Simulation summary

r²SCAN+rVV10 run on a free-standing (-111) film of 5 cation layers cut from monoclinic (P21/c) Hf0.5Zr0.5O2, Hf and Zr in alternate planes, with 1 HF taken up on each face per 44 Å² cell (remark: not checked against measurements) finished: surface stress along the cell's 6.73 Å edge (positive if tensile) = 2.98 N/m, surface stress perpendicular to the cell's 6.73 Å edge (positive if tensile) = 3.19 N/m, magnitude of the shear surface stress along the cell's 6.73 Å edge = 0.81 N/m